First-principles data

Sm3Co6Sn5 in Immm, No. 71 by r²SCAN (remark: 4f levels left out) → calculated band gap including spin-orbit coupling 0.00 eV
ZrNiIr2 in P4/mmm, No. 123 by r²SCAN → calculated band gap including spin-orbit coupling 0.00 eV
Sr2Pd4CuSb3 in P-4m2, No. 115 by r²SCAN → calculated band gap including spin-orbit coupling 0.00 eV
RhPtAuIn in Pmmm, No. 47 by r²SCAN → calculated band gap including spin-orbit coupling 0.00 eV